With HSE12s, we obtain for Ga$_2$Co$_3$V(110) surface (space group P4/mmm) (7.6 Å film) a density of states within about 0.2 eV of the Fermi level of 0.372 states/eV per atom.
With DFT (LDA), we obtain for DySI (space group Pmmn) (remark: not the ground state) a net magnetic moment of 1.67 μB/atom.
With PBEsol+U, we obtain for a 2D form of InLiI$_4$O$_{12}$ an electron affinity of 3.77 eV.
Calculations on the (10-10) surface of Fe3Al2Si (space group P63/mmc) (12.4 Å film) with DFT-r2SCAN yield a surface energy of 1.92 J/m2.